Computed values

Ge2 Li4 N6 Sr3 (No. 12); r2SCAN, of the electrons alone, at long wavelengths; refractive index 2.237; birefringence 0.109
Cs1 Hg1 Sc1 Te3 (No. 63); r2SCAN, of the electrons alone, at long wavelengths; refractive index 2.777; birefringence 0.852